SrZnOSe (P63mc), wavelength: 1064
functional: at 1064 nm, r2SCAN carried to HSE06's gap by Miller's rule
maximum phase-matched effective nonlinear coefficient at 1064 nm: 0.55 pm/V
phase-matched figure of merit d_eff²/n³ at 1064 nm: 0.03 pm²/V²
powder d$_{eff}$ (λ = 1064 nm): 2.49 pm/V
d$_{max}$ at 1064 nm for E(2ω) ∥ E(ω): 5.02 pm/V

CsSnCO$_3$F (P$\bar{6}$m2, No. 187), wavelength: 1064
functional: at 1064 nm, PBE carried to HSE06's gap by Miller's rule
maximum phase-matched effective nonlinear coefficient at 1064 nm: 6.20 pm/V
phase-matched figure of merit d_eff²/n³ at 1064 nm: 5.765 pm²/V²
powder d$_{eff}$ (λ = 1064 nm): 6.14 pm/V
d$_{max}$ at 1064 nm for E(2ω) ∥ E(ω): 8.90 pm/V